Calculated properties

| Crystal | Symmetry | System | Functional | Remark | Substitution energy E<sub>sub</sub> [eV] |
|---|---|---|---|---|---|
| monoclinic Hf<sub>2</sub>Ta<sub>2</sub>NbC<sub>5</sub> | C2/m | substitutional B impurity at the C site (B<sub>C</sub>) (next to 1 Hf, 2 Nb and 3 Ta), 1 in 15 | rev-vdW-DF2 | doubtful: it includes the strain energy of another functional's geometry | 0.3 |
| rhombohedral MgAl | R-3m | substitutional In impurity at the Al site (In<sub>Al</sub>), 1 in 16 | r²SCAN | doubtful: it includes the strain energy of another functional's geometry | -0.2 |